Computed values

Formula & Case & Theory & Remark & Result \\
\hline
MgZnO$_{2}$ (Pmc21) with Hf replacing 12.5% of the Mg atoms, i.e. 2.6×10²¹ Hf atoms per cm³ & ordered alloy, periodic array of neutral dopants, at the undoped r2SCAN lattice, site symmetry m, no spin-orbit coupling & TASK on r²SCAN geometries & not checked against measurements; the host is distorted throughout the cell & calculated mean position of the second-lowest impurity band in the band gap with respect to the valence band top 3.38 eV; calculated second-lowest in-gap impurity band bottom above the VBM 2.86 eV; calculated top of the second-lowest impurity band in the gap above the valence band edge 3.57 eV; occupation of the second in-gap impurity band counted up from the lowest 100 %; second-lowest in-gap impurity-band weight on Hf 16 %; share on Hf's neighbours of the second-lowest impurity band in the gap 17 % \\
In$_{2}$O$_{3}$ (Ia-3) doped on O sites at an atomic ratio I/(I + O) = 4.17% (1.9×10²¹ cm⁻³) & periodic array of neutral dopants, at the undoped r2SCAN lattice, no spin-orbit coupling & TASK on r²SCAN geometries & not checked against measurements & calculated mean position of the second-lowest impurity band in the band gap with respect to the valence band top 0.65 eV; calculated second-lowest in-gap impurity band bottom above the VBM 0.60 eV; calculated top of the second-lowest impurity band in the gap above the valence band edge 0.69 eV; occupation of the second in-gap impurity band counted up from the lowest 100 %; second-lowest in-gap impurity-band weight on I 25 %; share on I's neighbours of the second-lowest impurity band in the gap 4 % \\